β-Ga2O3 (C2/m), Be on Ga's site next to S on O's site, charge -1, at a 4-fold site of Ga and a 3-fold site of O, Cs symmetry, atom: the defect's Be, with 3 O and 1 S as neighbours by RPBE at r2SCAN's lattice => highest single-atom vibrational wavenumber with all other atoms frozen 731 cm^-1
bare MgO(100), ordered monolayer of the phosphonic acid C8H19O3P (R-PO(OH)2 → RPO3H* + H*, R = octyl, H* on a surface anion), 4.55 molecules per nm², 2 per cell by optB88-vdW on rev-vdW-DF2 geometries (remark: this kind of calculation missed its lab check; such changes were mostly too negative; protons moved, so the layer isn't quite the equation's product; the molecules pull a cation off the surface, and may etch it) => work function shift relative to the uncoated surface, from the vacuum potential step in the absence of band bending 0.08 eV